DFT (r2SCAN) predicts that a free-standing (001) slab, 1.07 nm thick, of Si2Ti in Fddd (a < b < c setting, 5 atomic layers thick, ordered Cl adlayer on the top surface at 5.1 atoms/nm², T = 300 K, transport along [100]) (remark: not checked against measurements) has a ballistic Landauer conductance per width of 5.25 G₀/nm, a ballistic Landauer conductance per cross-sectional area G/A of 0.382 ×10¹⁵ S/m², a (G_bal/A)/(G_bal/A)_bulk of 0.570 and a bulk-normalized conductivity (CRTA, same τ as bulk) of 0.386.
RPBE on rescaled r2SCAN geometries predicts that a free-standing (100) slab, 0.22 nm thick, of CTa in Fm-3m (1 monolayer, 300 K, transport along [001]) (remark: not checked against measurements) has a ballistic Landauer conductance per width of 1.77 G₀/nm, a ballistic Landauer conductance per cross-sectional area G/A of 0.609 ×10¹⁵ S/m², a (G_bal/A)/(G_bal/A)_bulk of 0.656, a bulk-normalized conductivity (CRTA, same τ as bulk) of 0.307 and a percentage of ballistic conductance carried by majority-spin electrons of 92 %.
RPBE on rescaled r2SCAN geometries predicts that a free-standing (112) slab, 0.7 nm thick, of Al3Hf in I4/mmm (D0₂₂ (tI8) phase, 3-atomic-layer film, temperature 300 K, current flowing along [11-1]) (remark: not checked against measurements) has a width-normalised ballistic conductance for a chemical potential shift of -0.2 eV of 4.21 G₀/nm, a width-normalised ballistic conductance for a chemical potential shift of -0.1 eV of 4.28 G₀/nm, a width-normalised ballistic conductance for a chemical potential shift of +0.1 eV of 3.98 G₀/nm and a width-normalised ballistic conductance for a chemical potential shift of +0.2 eV of 4.54 G₀/nm.
RPBE on rescaled r2SCAN geometries predicts that a free-standing (112) slab, 1.09 nm thick, of NbP in I4_1md (10-atomic-layer slab with inequivalent surfaces, ordered H overlayer adsorbed on the Nb-terminated top at a coverage of 3.4 atoms nm⁻², current in the [11-1] direction at 300 K) (remark: not checked against measurements; functionals differ widely on its moments) has a ballistic Landauer conductance per width of 2.40 G₀/nm, a ballistic Landauer conductance per cross-sectional area G/A of 0.169 ×10¹⁵ S/m², a (G_bal/A)/(G_bal/A)_bulk of 4.60, a bulk-normalized conductivity (CRTA, same τ as bulk) of 2.57, a percentage of ballistic conductance carried by majority-spin electrons of 56 % and a ballistic conductance ratio G/G_clean (same crystallographic direction) of 1.05.
DFT (r2SCAN) gives a free-standing (0001) slab, 2.9 nm thick, of Re in P6_3/mmc (at 300 K, for charge transport in the [1-100] direction in a slab of 13 atomic planes) (remark: not checked against measurements; a lower magnetic state may have been missed) a width-normalised ballistic conductance for a chemical potential shift of -0.2 eV of 45.0 G₀/nm, a width-normalised ballistic conductance for a chemical potential shift of -0.1 eV of 42.3 G₀/nm, a width-normalised ballistic conductance for a chemical potential shift of +0.1 eV of 39.2 G₀/nm and a width-normalised ballistic conductance for a chemical potential shift of +0.2 eV of 38.6 G₀/nm.
DFT (r2SCAN) gives a free-standing (100) slab, 1.03 nm thick, of OsSi in Pm-3m (7 atomic layers, Si-terminated on both sides, T = 300 K, transport along [010]) (remark: not checked against measurements; magnetic here, unlike the bulk, perhaps spuriously; functionals differ widely on its moments) a width-normalised ballistic conductance for a chemical potential shift of -0.2 eV of 8.22 G₀/nm, a width-normalised ballistic conductance for a chemical potential shift of -0.1 eV of 7.88 G₀/nm, a width-normalised ballistic conductance for a chemical potential shift of +0.1 eV of 8.30 G₀/nm and a width-normalised ballistic conductance for a chemical potential shift of +0.2 eV of 8.54 G₀/nm.
RPBE on rescaled r2SCAN geometries predicts that a free-standing 0.42 nm thick (11-20) film of Pd2Al3 in P-3m1 (2 atomic layers, 300 K, current along [1-100]) (remark: not checked against measurements) has a width-normalised ballistic conductance for a chemical potential shift of -0.2 eV of 5.21 G₀/nm, a width-normalised ballistic conductance for a chemical potential shift of -0.1 eV of 5.58 G₀/nm, a width-normalised ballistic conductance for a chemical potential shift of +0.1 eV of 4.68 G₀/nm and a width-normalised ballistic conductance for a chemical potential shift of +0.2 eV of 3.94 G₀/nm.
DFT (r2SCAN) predicts that a free-standing (001) slab, 1.23 nm thick, of PdSi in Pnma (slab of 16 atomic planes cleaved to leave Si 0.73 Å above the underlying Pd plane on each face, conduction along [010] at 300 K) (remark: not checked against measurements) has a ballistic Landauer conductance per width of 8.79 G₀/nm, a ballistic Landauer conductance per cross-sectional area G/A of 0.555 ×10¹⁵ S/m², a (G_bal/A)/(G_bal/A)_bulk of 1.13 and a bulk-normalized conductivity (CRTA, same τ as bulk) of 0.748.
DFT (r2SCAN) predicts that a free-standing (010) slab, 3.96 nm thick, of Si2Zr in Cmcm (slab of 26 atomic planes cleaved to leave Si 2.14 Å above the underlying Zr plane on each face, conduction along [001] at 300 K) (remark: not checked against measurements) has a ballistic Landauer conductance per width of 19.6 G₀/nm, a ballistic Landauer conductance per cross-sectional area G/A of 0.383 ×10¹⁵ S/m², a (G_bal/A)/(G_bal/A)_bulk of 1.02 and a bulk-normalized conductivity (CRTA, same τ as bulk) of 0.911.
PBEsol on rescaled r2SCAN geometries gives a free-standing (10-10) slab, 1.84 nm thick, of Al3Cu2 in P-3m1 (16 atomic layers, Al-terminated on both sides, T = 300 K, transport along [1-210]) (remark: not checked against measurements) a ballistic Landauer conductance per width of 14.7 G₀/nm, a ballistic Landauer conductance per cross-sectional area G/A of 0.616 ×10¹⁵ S/m², a (G_bal/A)/(G_bal/A)_bulk of 1.06 and a bulk-normalized conductivity (CRTA, same τ as bulk) of 0.838.
PBEsol + non-self-consistent spin-orbit coupling on rescaled r2SCAN geometries predicts that a free-standing (0001) slab, 3.11 nm thick, of Al3Pt2 in P-3m1 (slab of 30 atomic planes cleaved to leave Al 0.97 Å above the underlying Pt plane on each face, conduction along [1-100] at 300 K) (remark: not checked against measurements) has a width-normalised ballistic conductance for a chemical potential shift of -0.2 eV of 20.5 G₀/nm, a width-normalised ballistic conductance for a chemical potential shift of -0.1 eV of 19.6 G₀/nm, a width-normalised ballistic conductance for a chemical potential shift of +0.1 eV of 17.1 G₀/nm and a width-normalised ballistic conductance for a chemical potential shift of +0.2 eV of 16.3 G₀/nm.
RPBE on rescaled r2SCAN geometries predicts that a free-standing (100) slab, 0.66 nm thick, of NTa in Fm-3m (at 300 K, for charge transport in the [011] direction in a slab of 3 atomic planes) (remark: not checked against measurements) has a width-normalised ballistic conductance for a chemical potential shift of -0.2 eV of 12.6 G₀/nm, a width-normalised ballistic conductance for a chemical potential shift of -0.1 eV of 14.2 G₀/nm, a width-normalised ballistic conductance for a chemical potential shift of +0.1 eV of 14.6 G₀/nm and a width-normalised ballistic conductance for a chemical potential shift of +0.2 eV of 13.9 G₀/nm.
RPBE on rescaled r2SCAN geometries gives a free-standing (101) slab, 0.67 nm thick, of Al3Os2 in I4/mmm (11 atomic planes thick, aluminum outermost on each side, initially 0.59 Å from the aluminum plane beneath, conduction along [1-1-1] at 300 K) (remark: not checked against measurements) a width-normalised ballistic conductance for a chemical potential shift of -0.2 eV of 3.55 G₀/nm, a width-normalised ballistic conductance for a chemical potential shift of -0.1 eV of 4.04 G₀/nm, a width-normalised ballistic conductance for a chemical potential shift of +0.1 eV of 3.38 G₀/nm and a width-normalised ballistic conductance for a chemical potential shift of +0.2 eV of 2.82 G₀/nm.
PBEsol + non-self-consistent spin-orbit coupling on rescaled r2SCAN geometries predicts that a free-standing (100) slab, 3.15 nm thick, of AlOs in Pm-3m (21 atomic layers, Al-terminated on both sides, T = 300 K, transport along [010]) (remark: not checked against measurements) has a ballistic Landauer conductance per width of 41.7 G₀/nm, a ballistic Landauer conductance per cross-sectional area G/A of 1.03 ×10¹⁵ S/m², a (G_bal/A)/(G_bal/A)_bulk of 0.847 and a bulk-normalized conductivity (CRTA, same τ as bulk) of 0.782.
PBEsol on rescaled r2SCAN geometries predicts that a free-standing 0.78 nm thick (10-11) film of TaSi2 in P6222 (20 atomic layers, both faces Si-terminated and cut 0.67 Å above the next Si layer, 300 K, current along [11-2-3]) (remark: not checked against measurements) has a ballistic Landauer conductance per width of 1.97 G₀/nm, a ballistic Landauer conductance per cross-sectional area G/A of 0.197 ×10¹⁵ S/m², a (G_bal/A)/(G_bal/A)_bulk of 0.516 and a bulk-normalized conductivity (CRTA, same τ as bulk) of 0.173.
PBEsol on rescaled r2SCAN geometries gives a free-standing 1.96 nm thick (0001) film of Ta2N in P-3m1 (12 atomic layers, both faces Ta-terminated and cut 1.26 Å above the next N layer, 300 K, current along [1-100]) (remark: not checked against measurements) a ballistic Landauer conductance per width of 16.1 G₀/nm, a ballistic Landauer conductance per cross-sectional area G/A of 0.639 ×10¹⁵ S/m², a (G_bal/A)/(G_bal/A)_bulk of 0.917 and a bulk-normalized conductivity (CRTA, same τ as bulk) of 0.652.
PBEsol on rescaled r2SCAN geometries predicts that a free-standing 2.85 nm thick (001) film of TaP in I41md (20 atomic layers, unlike faces with the top one Ta-terminated, 300 K, current along the less conductive in-plane <100> axis) (remark: not checked against measurements; functionals differ widely on its moments) has a ballistic Landauer conductance per width of 9.75 G₀/nm, a ballistic Landauer conductance per cross-sectional area G/A of 0.267 ×10¹⁵ S/m², a (G_bal/A)/(G_bal/A)_bulk of 5.23 and a bulk-normalized conductivity (CRTA, same τ as bulk) of 3.57.
RPBE on rescaled r2SCAN geometries predicts that a free-standing 1.78 nm thick (110) film of ZrN in Fm-3m (11 atomic layers, 300 K, current along [001]) (remark: not checked against measurements) has a width-normalised ballistic conductance for a chemical potential shift of -0.2 eV of 17.6 G₀/nm, a width-normalised ballistic conductance for a chemical potential shift of -0.1 eV of 18.5 G₀/nm, a width-normalised ballistic conductance for a chemical potential shift of +0.1 eV of 20.2 G₀/nm and a width-normalised ballistic conductance for a chemical potential shift of +0.2 eV of 20.9 G₀/nm.
PBEsol on rescaled r2SCAN geometries gives a free-standing (111) slab, 1.12 nm thick, of AlRu in Pm-3m (13 atomic planes, Al termination on each side, ordered F adsorption on the top surface at 6.5 atoms nm⁻², [1-21] transport at 300 K) (remark: not checked against measurements) a width-normalised ballistic conductance for a chemical potential shift of -0.2 eV of 12.3 G₀/nm, a width-normalised ballistic conductance for a chemical potential shift of -0.1 eV of 11.7 G₀/nm, a width-normalised ballistic conductance for a chemical potential shift of +0.1 eV of 10.2 G₀/nm and a width-normalised ballistic conductance for a chemical potential shift of +0.2 eV of 8.58 G₀/nm.
RPBE on rescaled r2SCAN geometries gives a free-standing 0.7 nm thick (100) film of Ru2Si in Pnma (16 atomic layers, both faces Ru-terminated and cut 0.18 Å above the next Si layer, 300 K, current along [001]) (remark: not checked against measurements; functionals differ widely on its moments) a ballistic Landauer conductance per width of 3.22 G₀/nm, a ballistic Landauer conductance per cross-sectional area G/A of 0.352 ×10¹⁵ S/m², a (G_bal/A)/(G_bal/A)_bulk of 0.660 and a bulk-normalized conductivity (CRTA, same τ as bulk) of 0.365.
DFT (r2SCAN) predicts that a free-standing (11-20) slab, 1.4 nm thick, of Al3Ni2 in P-3m1 (at 300 K, for charge transport in the [1-100] direction in a slab of 7 atomic planes) (remark: not checked against measurements) has a width-normalised ballistic conductance for a chemical potential shift of -0.2 eV of 10.6 G₀/nm, a width-normalised ballistic conductance for a chemical potential shift of -0.1 eV of 10.3 G₀/nm, a width-normalised ballistic conductance for a chemical potential shift of +0.1 eV of 10.1 G₀/nm and a width-normalised ballistic conductance for a chemical potential shift of +0.2 eV of 10.3 G₀/nm.
RPBE on rescaled r2SCAN geometries predicts that a free-standing (110) slab, 1.3 nm thick, of Al3Sc in Pm-3m (9 atomic planes, Al termination on each side, ordered H adsorption on the top surface at 4.2 atoms nm⁻², [001] transport at 300 K) (remark: not checked against measurements) has a ballistic Landauer conductance per width of 9.45 G₀/nm, a ballistic Landauer conductance per cross-sectional area G/A of 0.557 ×10¹⁵ S/m², a (G_bal/A)/(G_bal/A)_bulk of 0.969, a bulk-normalized conductivity (CRTA, same τ as bulk) of 0.669 and a ballistic conductance ratio G/G_clean (same crystallographic direction) of 0.915.
PBEsol on rescaled r2SCAN geometries gives a free-standing (111) slab, 3.08 nm thick, of Rh in Fm-3m (14 atomic layers thick, top surface covered by an ordered oxygen overlayer at 8 atoms nm⁻², T = 300 K, current ∥ [1-21]) (remark: not checked against measurements) a ballistic Landauer conductance per width of 62.5 G₀/nm, a ballistic Landauer conductance per cross-sectional area G/A of 1.58 ×10¹⁵ S/m², a (G_bal/A)/(G_bal/A)_bulk of 0.682 and a bulk-normalized conductivity (CRTA, same τ as bulk) of 0.514.
PBEsol + non-self-consistent spin-orbit coupling on rescaled r2SCAN geometries predicts that a free-standing (100) slab, 1.67 nm thick, of Al2Pt in Fm-3m (11 atomic layers, Al-terminated on both sides, T = 300 K, transport along [001]) (remark: not checked against measurements) has a width-normalised ballistic conductance for a chemical potential shift of -0.2 eV of 14.3 G₀/nm, a width-normalised ballistic conductance for a chemical potential shift of -0.1 eV of 14.6 G₀/nm, a width-normalised ballistic conductance for a chemical potential shift of +0.1 eV of 14.3 G₀/nm and a width-normalised ballistic conductance for a chemical potential shift of +0.2 eV of 14.1 G₀/nm.